DFT results

Task: estimate the DFT (LDA) result for I$_6$ZnZr (#146) ([11-20]–[1-100] shear strain: +4.5%).
Answer: hole conductivity effective mass (directional harmonic mean) 0.546 m_0, E$_{strained}$ − E$_{unstrained}$ 2.546 meV/atom and τ$_{shear}$ 0.536 GPa